{"formula": "monoclinic SnSi4", "sg": "C2/m, No. 12", "case": "Ga-for-Si substitution (site 2 of 4), 1 of 24 replaced", "xc": "GGA-PBE", "lattice constant a [Å]": 6.959, "lattice parameter b [Å]": 4.030, "c-axis length [Å]": 16.77, "average nearest-neighbor distance at the 4-coordinate dopant site [Å]": 2.456, "volume change per atom [%]": 0.292}